Calculated properties

V_O in a-In-Ga-Zn-O (In:Ga:Zn = 1:4:1), E<sub>F</sub> at CBM, ½O<sub>2</sub> as reference state, 174-atom structure no. 1; HISS (remark: a learned potential made the glass; not checked against measurements); defect formation energy at the lowest-energy site, q = +2: 2.97 eV
cubic Cu (Fm-3m, No. 225), uniaxial tension along [111] superimposed on a constant hydrostatic pressure of 4 GPa, other stress components relaxed, stress and strain relative to the hydrostatic state; r²SCAN (remark: past the first instability in r2SCAN); relative change in volume ΔV/V<sub>0</sub> under 12.5% tensile strain: 7.6 %; relative change in volume ΔV/V<sub>0</sub> under 15% tensile strain: 9.4 %; relative change in volume ΔV/V<sub>0</sub> under 17.5% tensile strain: 11.1 %; relative change in volume ΔV/V<sub>0</sub> under 18.1% tensile strain: 11.6 %; relative change in volume ΔV/V<sub>0</sub> under 18.8% tensile strain: 12.1 %; relative change in volume ΔV/V<sub>0</sub> under 20% tensile strain: 13.1 %
w-AlN, complex of a C dopant on a N site and a vacancy on the Al sublattice (C<sub>N</sub>–V<sub>Al</sub>), charge -1, spin 1/2, about Cs symmetry, nucleus: Al with 3 N at 1.87 to 1.92 Å and 1 C at 1.94 Å, 3.12 Å from the atom with the most spin; r2SCAN on HSE06 geometries (remark: this charge is never the stable one; the isotropic part lacks core polarization); isotropic hyperfine parameter a for ²⁷Al: 4.30 MHz; ²⁷Al dipolar hyperfine coupling b (A<sub>∥</sub> = a<sub>iso</sub> + 2b): -0.47 MHz
dissociative electron attachment to gas-phase SbO<sub>2</sub> yielding SbO⁻ + O; CCSD(T)//ωB97X-D3(BJ) (remark: not checked against measurements); reaction threshold energy from thermochemistry at 0 K: 1.52 eV
the reaction RuO(PhEt)* → RuO* + PhEt* on Ru(10-15), PhEt: ethylbenzene; rev-vdW-DF2 (remark: this method missed its lab check; the barrier may be too low, as DFT didn't follow the whole path); activation energy (E<sub>a</sub>) relative to the adsorbed reactant state: 0.28 eV
reaction SiH2N(CH3)2* → N(CH3)2* + SiH2* on Si/Ti-terminated C54-TiSi2(131) (axes a < b < c); rev-vdW-DF2 (remark: this method missed its lab check); activation energy (E<sub>a</sub>) relative to the adsorbed reactant state: 0.29 eV
gas-phase dissociative ionization e⁻ + TaCl4(NEt2) → TaCl4 + NEt2⁺ (rearranged) + 2 e⁻; r2SCAN-D4//ωB97X-D3(BJ) (remark: not checked against measurements); reaction threshold energy from thermochemistry at 0 K: 8.44 eV
one Co atom on free-standing pristine monolayer 1T-SnS2; r2SCAN+rVV10 (remark: this method missed its lab check); E<sub>ads</sub> at the most favorable site, referenced to the isolated atom, positive for binding: 3.97 eV; energy at the penetration transition state, referenced to the free atom: -1.79 eV; energy at the most stable site relative to bulk Co: 0.92 eV; formation energy of the pass-through transition state, referenced to bulk Co: 3.10 eV
interstitial O at the (211) twin boundary in θ-CuAl2, solute concentration per unit boundary area: 1.36 nm⁻²; r²SCAN (remark: not checked against measurements; may include another fault beside the boundary); ΔE<sub>seg</sub>, most stable site, referenced to the like site in bulk CuAl<sub>2</sub> (negative for binding): -0.40 eV
indium–tin neutral-atom pair in isolation, ΔE = E<sub>pair</sub> − ΣE_atom, lowest electronic state identified; scalar-relativistic ωB97M-V (remark: not checked against measurements); interatomic potential energy U(r) at r = 0.35 Å: 9170.7 eV; interatomic potential energy U(r) at r = 0.4 Å: 6367.6 eV; interatomic potential energy U(r) at r = 0.45 Å: 4627.2 eV; interatomic potential energy U(r) at r = 0.5 Å: 3449.0 eV; interatomic potential energy U(r) at r = 0.6 Å: 1962.9 eV; interatomic potential energy U(r) at r = 0.7 Å: 1136.0 eV
gas-phase dissociation TMDSO → (CH3)2SiHOSi(CH3)2 + H, parent molecule: 1,1,3,3-tetramethyldisiloxane; PBE0-D3(BJ)//ωB97X-D3(BJ) (remark: not checked against measurements); bond dissociation energy D_0: 3.80 eV
Ta(HBr)(NH) adsorbed on N-terminated ε-TaN(10-11); optB88-vdW//rev-vdW-DF2 (remark: the same calculation in rev-vdW-DF2 missed its lab check); reaction energy to form it from solid tantalum and gaseous HBr, NH<sub>3</sub> and H<sub>2</sub>: -1.37 eV
amorphous Ta<sub>2</sub>O<sub>5</sub> with 4.7 OH/nm², reaction O-H* + MoO2Cl2 → O-MoOCl2(OH)*, surface cell area 1.27 nm²; ωB97M-V//r2SCAN+rVV10 (remark: r2SCAN+rVV10 missed its lab check on barriers; a lower path may exist; a proton moves first, over the path's highest saddle; one patch of a glass that a learned potential made; the slab has a lower form); transition-state energy of a proton's move on adsorption (relative to the separated reactants): -0.92 eV
the gas-phase dissociative ionization e⁻ + SiHF2I → SiHF2⁺ + I + 2 e⁻; ωB97M-V//ωB97X-D3(BJ) (remark: not checked against measurements); reaction threshold energy from thermochemistry at 0 K: 11.60 eV
clean Ge(001)-(2×1) surface, reaction SiH2Cl2(g) → SiHCl2* + H* (dissociative adsorption; SiHCl2 goes to the Sn atom and H to the Ge atom) at neighbouring atoms of two dimers in one row (bare Ge and bare Sn), 2.56 nm² supercell; RPBE//r2SCAN+rVV10 (remark: not checked against measurements); E<sub>ads</sub> before reaction (negative = bound): 0.33 eV; reaction energy from separated reactants to product: -0.20 eV
gas-phase dissociation Ir(Me-amd)(cod) → Ir(cod) + Me-amd, Me-amd: N,N'-dimethylacetamidinato, cod: 1,5-cyclooctadiene; B2GP-PLYP-D3(BJ)//ωB97X-D3(BJ) (remark: not checked against measurements); bond dissociation energy D_0: 5.09 eV
molecular H<sub>2</sub> interstitial defect in low-density a-InGaZnO<sub>4</sub> (4.75 g/cc); HSE06 (relaxed in HSE06) (remark: a learned potential made the glass; not checked against measurements); standard deviation across sites next to voids of the minimum single-hop activation energy for H<sub>2</sub> → M–H + OH (q = 0): 0.09 eV
aqueous cleavage of the Si-O bond of Si(OH)3-OAl(OH)3⁻ (a cluster model of a silicate of Al) by HF2⁻, explicit solvation by 3 further H2O, 1 mol dm⁻³ etchant, by an associative mechanism; PBE0-D3(BJ)/SMD//B3LYP-D4 (remark: this method missed its lab check; continuum solvation is poor at so high a charge; includes the metal's uptake of water; the metal may hold too few waters; forms with a further bridge, which can be much lower, were left out); Gibbs energy change ΔG for forming the prereaction complex from the separated reactants at 25 °C: -2.2 kJ mol⁻¹; Gibbs free energy of the first transition state (Si-F bond formation) relative to the separated reactants at 25 °C: 57.8 kJ mol⁻¹; G(first intermediate, adduct) − G(separated reactants) at 25 °C: 53.4 kJ mol⁻¹; ΔG(TS2, 2 H transfers) vs. separated reactants at 25 °C: 59.0 kJ mol⁻¹; Gibbs free energy of the second intermediate (adduct) relative to the separated reactants at 25 °C: 40.0 kJ mol⁻¹; Gibbs energy ΔG of the Si–O bond-breaking transition state TS3 at 25 °C referenced to infinitely separated reactants: 46.1 kJ mol⁻¹
the gas-phase dissociation ZrO(OH)⁺ → ZrO⁺ + OH; ωB97M-V//ωB97X-D3(BJ) (remark: not checked against measurements); dissociation energy D_0: 5.17 eV
amorphous In-Ga oxide (In:Ga = 2:1), O atom (bonded to 2 In and 1 Ga; 2.06 Å from the defect) at an O vacancy holding two H (charge +2; as one H on metal and a hydroxyl; the missing O was bonded to 3 In and 1 Ga; nearest metals In at 2.1 Å, Ga at 2.1 Å, In at 2.4 Å, In at 2.6 Å and In at 3.3 Å); r²SCAN (remark: not checked against measurements; a learned potential made the glass; without the cell's charged background, about 0.2 eV higher per unit of positive charge; with the core hole its sign may differ); initial-state contribution to the O 1s binding energy shift from the average over O atoms in the defect-free film: 0.44 eV; O 1s BE shift (initial state only, same atom, defective minus pristine): 0.69 eV
atomically rough fcc Al(111) (Al adatoms on random lattice sites, θ = 0.75 ML), sample-averaged (N = 2), 111 Å² surface area per cell; r²SCAN (remark: not checked against measurements); share of surface-reflected electrons that conserve k∥: 0.40; electron interband reflection coefficient: 0.09
polar orthorhombic (Pca2_1) Hf<sub>0.5</sub>Zr<sub>0.5</sub>O<sub>2</sub>, Ga on 6.25% of cation sites, Sc on 6.25% of cation sites, compensating O vacancies on 3.12% of O sites, fully relaxed, single Hf<sub>14</sub>Zr<sub>14</sub>Ga<sub>2</sub>Sc<sub>2</sub>O<sub>62</sub> SQS; r²SCAN (remark: not checked against measurements; a more distorted form of the stress-free polar phase is lower); average high-frequency dielectric constant ε<sub>∞</sub>: 4.75
the third intermediate in the aqueous cleavage of the Si-N bond of Si(NH2)3-NHSi(OH)3 (a cluster model of silicon nitride) by HF2⁻, 3 further explicit waters, etchant at 1 mol/L, associative path; at this point: adduct; ωB97M-V/SMD//B3LYP-D4; Si–N(leaving group) Wiberg bond index: 0.36; central Si atomic charge (IAO): 1.77 e; IAO charge on the leaving N: -0.98 e; Si-F WBO (newly formed bond): 0.49
α-quartz SiO<sub>2</sub>(0001) surface with 9.7 F atoms/nm², etch step (*O)SiF3 + HF(g) + HF(g) → *OH + HF(g) + SiF4(g) (HF breaking the last Si-O back bond, with a second HF as the proton's relay; once the site has reacted with 1 HF), cell area 1.44 nm²; HSE06-D3(BJ)//r2SCAN+rVV10 (remark: r2SCAN+rVV10 missed its lab check on barriers; a higher saddle may lie on the way; a lower adsorbed state, with the proton already passed, may exist; the saddle covers only a later part of the step); energy barrier from the adsorbed reactants to the transition state: 1.49 eV